DFT results

reaction Ru(tmm)(CO)3* → Ru(tmm)(CO)2* + CO* on Ru(10-15) precovered with 11.8 H per nm², 1.69 nm² cell, tmm: trimethylenemethane by r2SCAN+rVV10//rev-vdW-DF2 (remark: the same calculation in rev-vdW-DF2 missed its lab check on clean surfaces' barriers; the clean surface's value is doubtful) -> change in transition-state energy from the clean surface, with both energies relative to the gas 1.19 eV